DFT results

Ta8Nb2C5 (C2/m), +4.5% uniaxial strain along [100], other dimensions held | revPBE | density of states within about 0.4 eV of the Fermi energy 0.333 states/eV per atom
Mg2LaNi9 (R-3m), +0.5% biaxial strain in the (0001) plane | optB88-vdW | density of states within about 0.4 eV of the Fermi energy 1.001 states/eV per atom | highest spin moment of any atom 0.223 μB
L12 Fe₃Al, FM | AM05 | density of states within about 0.4 eV of the Fermi energy 0.741 states/eV per atom | spin polarisation near the Fermi level -30.02 % | highest spin moment of any atom 2.292 μB [experiment: Fe3Al (D03, Fm-3m): ordered moment = 1.46 μB (for Fe, Fe1 site)]
HfZr₃Si₄ (Pmma) | PBEsol | density of states within about 0.4 eV of the Fermi energy 0.498 states/eV per atom
RuWO₅ (I4mm) | vdW-DF-C09 | density of states within about 0.4 eV of the Fermi energy 0.595 states/eV per atom | spin polarisation near the Fermi level -0.35 % | highest spin moment of any atom 0.032 μB
Ti8C5 (R-3m), -2.4% biaxial strain in the (0001) plane | PBE | density of states within about 0.4 eV of the Fermi energy 0.508 states/eV per atom | energy difference ΔE with respect to the unstrained lattice 21.33 meV/atom | half-trace of the in-plane stress tensor (compression negative) -10.82 GPa
Pt₄SSe₄Te₃ (P3m1) | LDA+SOC (remark: doubtful: the average over energy may be far from the value at the Fermi level itself, and can even change the other way) | density of states within about 0.4 eV of the Fermi energy 0.348 states/eV per atom
RuMoWTiO₈ (Pm), cell parameters taken from HfMoWTiO₈ | PBE | density of states within about 0.4 eV of the Fermi energy 0.477 states/eV per atom
CoGe₂ (Cmce), at 4 GPa | PBEsol | density of states within about 0.4 eV of the Fermi energy 0.390 states/eV per atom
SbBr₄ (Imma), cell parameters taken from SbI₄ | vdW-DF | density of states within about 0.4 eV of the Fermi energy 1.031 states/eV per atom
W2MoReS8 (Imm2) | PBE+D3(BJ) | density of states within about 0.4 eV of the Fermi energy 0.233 states/eV per atom
Ta₃WS₈ (Imm2), +1.2% equibiaxial strain in (010) | PBE+D3(BJ) (remark: doubtful) | density of states within about 0.4 eV of the Fermi energy 0.509 states/eV per atom